Within DFT-HSE06, Ga vacancy point defect near the junction of InP(001) and In₀.₅Ga₀.₅As lattice-coherent with it in the plane (8.1 Å into the In0.5Ga0.5As from interface 1, at a site bonded to 4 As) (remark: one site in one model; a metastable level; a broken-symmetry spin state; this method missed its lab check) is found to have a vertical level above valence band of In0.5Ga0.5As (charge -1 to -2) of 0.33 eV, a relaxation energy after the vertical transition (charge -1 to -2) of 0.12 eV, a vertical level above valence band of In0.5Ga0.5As (charge -2 to -1) of 0.10 eV, a relaxation energy after the vertical transition (charge -2 to -1) of 0.11 eV and a mass-weighted displacement ΔQ between the charge states (-1/-2) of 3.0 amu^½ Å.